Calculations on Cu2Li4SbAsS8 in Cm, #8 with r2SCAN yield a total magnetic moment per atom of 0.0 μ_B/atom.
Calculations on MnLiSb3O10 in P42nm, #102 with r2SCAN+U yield a ρ of 6.05 g/cm³ and a ΔE vs. competing phases of 40 meV atom⁻¹.
With r2SCAN, we obtain for the (130) surface of W3NiB3 in Cmcm (no spin) a surface energy per unit area of 3.0 J/m^2.
Calculations on the AlSc5Lu6O18(010) surface in Cm, #8 with r2SCAN yield a surface energy per unit area of 1.4 J/m^2.
Calculations on Zn3Sn2Ge5P6 in I-43m with r2SCAN yield a bulk elastic modulus of 74 GPa.
Calculations on HgAg2GeTeSe3 in Cm, #8 with the study of doping limits (r2SCAN+rVV10, against HSE06's band edges) yield an n-type Fermi-level pinning position below the conduction band edge of -0.11 eV and a VBM-referenced Fermi energy at the hole-doping limit of 0.14 eV.
With an optimally tuned hybrid with spin-orbit coupling, we obtain for In2SiO5 in Pnnm a theoretical bandgap of 5.0 eV.
Calculations on a dilute Cu solute in HfW2C2 in R-3m with r2SCAN yield a Cu solution enthalpy of 2.08 eV, an enthalpy of dissolution per Cu atom at saturation of 2.08 eV, a ΔV per Cu atom of -0.2 Å^3 and a change in heat of solution ΔH_sol on going from the elemental reference to saturation of 0.00 eV.
Calculations on Al7ZnRu5 in P4/nmm, #129 with r2SCAN yield a volume of 14 A^3/atom.
With r2SCAN+rVV10, we obtain for the (11-21) surface of Ni6P2S in P-62m (no spin) a surface energy per unit area of 0.9 J/m^2.
Calculations on Mg25Te2S23 in Immm with r2SCAN yield a total magnetic moment per atom of 0.0 μ_B/atom.
Calculations on the Zn7Pd4La3(001) surface in C2/m, #12 with r2SCAN yield a work function Φ of 3.7 eV.
With r2SCAN, we obtain for Ti6CuHgC3Bi in R3m, #160 (remark: the magnetic order is undecided) a largest local moment of 0.15 μB, a spontaneous magnetization of 0.05 T and a spin polarization ratio at the Fermi energy (absolute value) of 9 %.
With r2SCANh, we obtain for Mg8Nb7O27SN in Pm, #6 a theoretical bandgap of 4.0 eV.
Calculations on YAlBr6 in P-1 with r2SCAN yield a shear modulus μ of 2 GPa and an elastic modulus of 5 GPa.
Calculations on Ni2Lu2O7 in Fd-3m, #227 with r2SCAN+U yield a bulk elastic modulus of 219 GPa.
Calculations on Pt4Cs in P63/mmc, #194 with PBEsol yield a total magnetic moment per atom of 0.0 μ_B/atom.
With r2SCAN, we obtain for Ta2Hf4Sc2C7 in C2/m, #12 a bulk elastic modulus of 199 GPa.
With DD-r2SCANH with spin-orbit coupling, we obtain for MoMgRa2O6 in Fm-3m, #225 a theoretical bandgap of 4.1 eV.
With r2SCAN+rVV10, we obtain for HfMg2S4 in Cmmm, #65 a total magnetic moment per atom of 0.0 μ_B/atom.
Calculations on Li2Mo2O7 (lithium dimolybdate) in P-1, #2 with r2SCAN+U+rVV10 yield a shear modulus μ of 32 GPa and an elastic modulus of 79 GPa.
With r2SCAN+rVV10, we obtain for Mo3ZrTe6I2 in Cmcm, #63 a ρ of 7.13 g/cm³ and a cohesive energy of the solid of 3.91 eV atom⁻¹.
With r2SCAN, we obtain for orthorhombic tungsten dioxide in Pnma, #62 a η_OER of 1.75 V, a ΔG_O* − ΔG_OH* of 0.28 eV, a ΔG_OH* of -1.24 eV and an abs(ΔG_O* − ΔG_OH* − 1.6 eV) of 1.32 eV.
Calculations on Ba2MgPt2Zn in P-4m2 with r2SCAN yield a total magnetic moment per atom of 0.0 μ_B/atom.
With HSE06, we obtain for PbB2O4 (lead metaborate) in R3c, #161 a theoretical direct band gap of 5.20 eV and a theoretical band gap with SOC of 4.66 eV.
With r2SCAN, we obtain for NdZnPO in R-3m (remark: 4f levels left out) a theoretical bandgap of 1.5 eV.
With r2SCAN+rVV10, we obtain for Bi2Cs4O5 in Cmcm, #63 a volume of 26 A^3/atom.
With r2SCAN, we obtain for TlPt6Mg5 in P4/nmm, #129 a total magnetic moment per atom of 0.0 μ_B/atom.
Calculations on interstitial hydrogen (H_i) in Zn2CdHgTe4 in I-4, #82 with the study of a defect (r2SCAN+rVV10, against HSE06's band edges) yield a defect formation energy E_f (E_F at midgap, most favorable chemical potentials) of 1.77 eV.
Calculations on Ba3La2Bi3 in P63/mcm with r2SCAN+rVV10 yield a largest local moment of 0.38 μB, a spontaneous magnetization of 0.00 T, a spin polarization ratio at the Fermi energy (absolute value) of 0.00 % and an energy advantage of parallel spin alignment over the best alternative arrangement of -5 meV per magnetic atom.
With r2SCAN, we obtain for AlGa2Ni5 in Cmmm, #65 a bulk elastic modulus of 189 GPa.
With the study of a defect (r2SCAN, against HSE06's band edges, with one trapped carrier's self-interaction removed), we obtain for interstitial hydrogen (H_i) in GaNaGeO4 in I-4, #82 a defect formation energy E_f (E_F at midgap, most favorable chemical potentials) of 0.22 eV.